Simulation summary

Within r2SCAN+rVV10, a 5-atom Mo cluster on TiN(111), with a full layer of O in the places of the next N (unreacted with the surface) (remark: this method missed its lab check; the program warned about an electronic state; an idealized termination) is found to have an energy of the heaped or upright form less the flat-lying form of -0.70 eV.